compound; symmetry; method; average interband dielectric loss factor ε″ over the 800–2500 nm band
tetragonal NbV2Al4; #139; r2SCAN; 22
tetragonal Pd12Zn3In; #123; r2SCAN; 37